At the RPBE//rev-vdW-DF2 level, the reaction MoCp(CO)2(NO)(g) + 8/3 O3(g) → Mo(s) + 4 CO2(g) + 3 CO(g) + 5/2 H2(g) + 1/2 N2(g) (remark: this method missed its lab check, putting depositions too far uphill) shows an electronic reaction energy of -18.29 eV, a reaction free energy with each gas at 1 bar (200 °C) of -22.86 eV, a reaction free energy with each gas at 1 bar (300 °C) of -23.70 eV and a reaction free energy with each gas at 1 bar (400 °C) of -24.55 eV.